DFT results

formula, space group, functional, energy of formation [eV/atom]
BaDy2NiO5, Immm, r2SCAN+U, -3.2